DFT results

Crystal, Case, Functional, Remark, Result
Hf0.5Zr0.5O2 (Pca2₁) doped with Ge at 3.12% of the cation sublattice, "stress-free, one quasi-random Zr16Hf15GeO64 cell, single domain, axis 1 the long one and 3 along the polarization as counted from fluorite", HSE06, not checked against measurements, elastic constant C11 327 GPa; elastic constant C22 401 GPa; elastic constant C33 402 GPa; elastic constant C23 132 GPa; elastic constant C13 93 GPa; elastic constant C12 124 GPa
polar orthorhombic (Pca21) Hf0.5Zr0.5O2 with Sc on 6.25% of the cation sites and compensating vacancies on 1.56% of the O sites, "(001) film at -2% biaxial strain, one quasi-random Hf15Zr15Sc2O63 cell, single domain, axis 1 the long one and 3 along the polarization as counted from fluorite", r2SCAN, not checked against measurements, elastic constant C11 432 GPa; elastic constant C22 404 GPa; elastic constant C33 425 GPa; elastic constant C23 151 GPa; elastic constant C13 134 GPa; elastic constant C12 193 GPa
wurtzite Al0.75Sc0.25N with Zn on 18.8% of the cation sites and compensating vacancies on 6.25% of the N sites, "stress-free, one quasi-random Al27Sc12Zn9N45 cell, single domain", LDA, not checked against measurements, elastic constant C11 258 GPa; elastic constant C12 134 GPa; elastic constant C13 114 GPa; elastic constant C33 170 GPa; elastic constant C44 78 GPa
wurtzite AlN with Sr on 12.5% of the cation sites and Zr on 12.5% of the cation sites, "stress-free, one quasi-random Al36Sr6Zr6N48 cell, single domain", LDA, not checked against measurements, elastic constant C11 272 GPa; elastic constant C12 129 GPa; elastic constant C13 113 GPa; elastic constant C33 248 GPa; elastic constant C44 76 GPa
polar orthorhombic (Pca21) Hf0.5Zr0.5O2 with Mg on 3.12% of the cation sites and compensating vacancies on 1.56% of the O sites, "(111) film at -3% biaxial strain, one quasi-random Zr16Hf15MgO63 cell, single domain, axis 1 the long one and 3 along the polarization as counted from fluorite", PBEsol, not checked against measurements, elastic constant C11 419 GPa; elastic constant C22 399 GPa; elastic constant C33 378 GPa; elastic constant C23 139 GPa; elastic constant C13 145 GPa; elastic constant C12 182 GPa
"polar orthorhombic (Pca21) ZrO2 with La on 3.12% of the cation sites, Gd on 3.12% of the cation sites and compensating vacancies on 1.56% of the O sites", "stress-free, one quasi-random Zr30LaGdO63 cell, single domain, axis 1 the long one and 3 along the polarization as counted from fluorite", PBEsol, not checked against measurements, elastic constant C11 344 GPa; elastic constant C22 346 GPa; elastic constant C33 343 GPa; elastic constant C23 116 GPa; elastic constant C13 109 GPa; elastic constant C12 137 GPa
wurtzite Al0.75Sc0.25N with Be on 18.8% of the cation sites and compensating vacancies on 6.25% of the N sites, "stress-free, one quasi-random Al27Sc12Be9N45 cell, single domain", r2SCAN+rVV10, not checked against measurements, elastic constant C11 266 GPa; elastic constant C12 133 GPa; elastic constant C13 121 GPa; elastic constant C33 179 GPa; elastic constant C44 100 GPa
"wurtzite AlN doped with Hf (6.25% of cation sites), charge-compensated by cation vacancies (2.08% of cation sites)", "(0001) film at -1% biaxial strain, one quasi-random Al44Hf3N48 cell, single domain", r2SCAN+rVV10, not checked against measurements, elastic constant C11 386 GPa; elastic constant C12 153 GPa; elastic constant C13 112 GPa; elastic constant C33 356 GPa; elastic constant C44 107 GPa